First-principles data

amorphous InGaZnO4 (cooled at 270 K/ps), O atom (neighbours Ga at 1.85 Å (which has 4 O), Ga at 1.96 Å (4 O), Zn at 2.00 Å (4 O); 2.29 Å from the defect) at an O vacancy (charge +2; the missing O was bonded to 1 In, 1 Ga and 1 Zn; nearest metals In at 1.9 Å, Zn at 2.0 Å, Ga at 2.5 Å, Ga at 3.1 Å and Ga at 3.3 Å), 1 eV broadening, energy scale calibrated to ZnO's measured peak by r²SCAN with a full core hole (remark: such values missed their lab check; a learned potential made the glass) -> photon energy of the 5th of 5 absorption maxima at the oxygen K edge 546.9 eV